DFT results

With DFT-r2SCAN, we obtain for an interstitial Ni atom in hafnon (HfSiO4) (at the lowest point of the migration energy curve) (remark: the supercell may bias an open shell's anisotropy; not checked against measurements) a lowest principal value of the elastic dipole (positive if it expands the crystal) (charge +2, Fermi level at the valence band top) of 6.6 eV, a middle principal value of the elastic dipole (positive if it expands the crystal) (charge +2, Fermi level at the valence band top) of 7.8 eV and a highest principal value of the elastic dipole (positive if it expands the crystal) (charge +2, Fermi level at the valence band top) of 16.7 eV.

Calculations on Rh on Ge's site in diamond-cubic Ge (Fd-3m) (in its lowest form at each charge) with DD-r2SCAN (remark: the spin is unsure) yield a lowest principal value of the elastic dipole (positive if it expands the crystal) (charge -1, Fermi level at the valence band top) of -8.1 eV, a middle principal value of the elastic dipole (positive if it expands the crystal) (charge -1, Fermi level at the valence band top) of -6.3 eV and a highest principal value of the elastic dipole (positive if it expands the crystal) (charge -1, Fermi level at the valence band top) of 8.5 eV.

Calculations on Re substituting for Zn in ZnO (most stable configuration of each charge state) with DFT-HSE06 (remark: not checked against measurements) yield a lowest principal value of the elastic dipole (positive if it expands the crystal) (charge +2, Fermi level at the valence band top) of 6.6 eV, a middle principal value of the elastic dipole (positive if it expands the crystal) (charge +2, Fermi level at the valence band top) of 10.0 eV and a highest principal value of the elastic dipole (positive if it expands the crystal) (charge +2, Fermi level at the valence band top) of 16.8 eV.

Calculations on an interstitial Fe atom in monoclinic HfO2 (P21/c, no. 14) (most stable configuration of each charge state) with DFT-r2SCAN (remark: the supercell may bias an open shell's anisotropy; not checked against measurements) yield a lowest principal value of the elastic dipole (positive if it expands the crystal) (charge +1, Fermi level at the valence band top) of 1.8 eV, a middle principal value of the elastic dipole (positive if it expands the crystal) (charge +1, Fermi level at the valence band top) of 9.0 eV and a highest principal value of the elastic dipole (positive if it expands the crystal) (charge +1, Fermi level at the valence band top) of 14.0 eV.

With DFT-PBEsol, we obtain for an interstitial Fe atom in baddeleyite (ZrO2) (at the lowest point of the migration energy curve) (remark: a rival form or path lies close; the supercell may bias an open shell's anisotropy; not checked against measurements) a lowest principal value of the elastic dipole (positive if it expands the crystal) (charge +3, Fermi level at the valence band top) of 1.1 eV, a middle principal value of the elastic dipole (positive if it expands the crystal) (charge +3, Fermi level at the valence band top) of 6.4 eV and a highest principal value of the elastic dipole (positive if it expands the crystal) (charge +3, Fermi level at the valence band top) of 15.3 eV.

With DFT-HSE06, we obtain for the complex formed by substitutional Au and substitutional C in Si (most stable configuration of each charge state) (remark: the spin is unsure) a lowest principal value of the elastic dipole (positive if it expands the crystal) (charge -1, Fermi level at the valence band top) of -17.2 eV, a middle principal value of the elastic dipole (positive if it expands the crystal) (charge -1, Fermi level at the valence band top) of -17.2 eV and a highest principal value of the elastic dipole (positive if it expands the crystal) (charge -1, Fermi level at the valence band top) of -5.5 eV.

Calculations on Ga on Si's site next to interstitial Na in alpha-quartz SiO2 (P3221) (in its lowest form at each charge) with DFT-HSE06 (remark: not checked against measurements) yield a lowest principal value of the elastic dipole (positive if it expands the crystal) (charge 0) of 2.3 eV, a middle principal value of the elastic dipole (positive if it expands the crystal) (charge 0) of 3.7 eV and a highest principal value of the elastic dipole (positive if it expands the crystal) (charge 0) of 9.5 eV.

With DD-r2SCAN, we obtain for the complex formed by Ga substituting for Ge and an O vacancy in tetragonal GeO2 (most stable configuration of each charge state) (remark: not checked against measurements) a lowest principal value of the elastic dipole (positive if it expands the crystal) (charge -1, Fermi level at the valence band top) of -1.3 eV, a middle principal value of the elastic dipole (positive if it expands the crystal) (charge -1, Fermi level at the valence band top) of 5.3 eV and a highest principal value of the elastic dipole (positive if it expands the crystal) (charge -1, Fermi level at the valence band top) of 8.9 eV.